{"compound": "MnFePd3Ni3", "space_group": "Amm2", "system": "(001) biaxial strain, ε = +3%", "method": "RPBE", "volume [Å³ per atom]": 13.8}